Calculated properties

Crystal & Case & Functional & Remark & Electron barrier with polarization pointing away from the electrode minus that with it pointing toward the electrode [eV] \\
\hline
ferroelectric o-phase (Pca21) Hf0.5Zr0.5O2 (111) layer between two grounded Ru (0001) contacts & 6 cation planes thick, ordered alloy, hcp Ru strained to fit the film, abrupt single-domain model, polarization counted from cubic fluorite, with 1 O removed for each outermost cation at its top interface, at the top electrode & PBEsol on r²SCAN+rVV10 geometries & the same calculation in r2SCAN+rVV10 missed its lab check; includes any change in the interface's bonding & 0.10 \\
ferroelectric o-phase (Pca21) Hf0.5Zr0.5O2 (001) layer between two grounded W (110) contacts & 8 cation planes thick, ordered alloy, bcc W strained to fit the film, abrupt single-domain model, polarization counted from cubic fluorite, with 1/2 N added for each outermost cation at its top interface, at the top electrode & TASK on r²SCAN+rVV10 geometries & the same calculation in r2SCAN+rVV10 missed its lab check; includes any change in the interface's bonding & -0.03 \\
ferroelectric o-phase (Pca21) Hf0.5Zr0.5O2 (001) layer between two grounded Mo (110) contacts & 8 cation planes thick, ordered alloy, bcc Mo strained to fit the film, abrupt single-domain model, polarization counted from cubic fluorite, with 1/6 O added for each outermost cation at its top interface, at the top electrode & PBEsol with a finer k-mesh on r²SCAN+rVV10 geometries & the same calculation in r2SCAN+rVV10 missed its lab check; includes any change in the interface's bonding & -0.08 \\